Calculated properties

2H-AlN, boron–boron defect pair (BAl–BAl), charge state +1, total spin 1/2, approximate point group C1 by r²SCAN on HSE06 geometries → total aluminum spin population 0.01 electrons, total boron spin population -0.01 electrons, total nitrogen spin population 1.00 electrons
theta-Al2O3, vacancy–hafnium defect pair (VAl–HfAl), spin-1/2 complex with charge -1 and roughly Cs symmetry, on one Al site with 4 bonds to O averaging 1.77 Å and another with 6 averaging 1.93 Å by r²SCAN on HSE06 geometries → total aluminum spin population -0.01 electrons, total hafnium spin population 0.00 electrons, total oxygen spin population 1.01 electrons